crystal & symmetry & system & method & remark & substitution energy [eV] \\
\hline
GeSiC3 & Cm & B substituting for C (site 6 of 6), 1 in 18 & r2SCAN & - & -2.5 \\
Co$_2$PSiY & I4mm, tetragonal & substitutional C on the P site, 1/5 substitution & HSE06 & doubtful: it includes the strain energy of another functional's geometry & 3.3 \\
C$_2$InSbV$_4$ & P$\bar{6}$m2, hexagonal & substitutional W on the vanadium site (site 2 of 2), 1/16 substitution & optB88-vdW & doubtful: it includes the strain energy of another functional's geometry & 0.9 \\
TaMoN & P4/nmm & La substituting for Ta, 1 in 8 & r2SCAN & - & 1.7 \\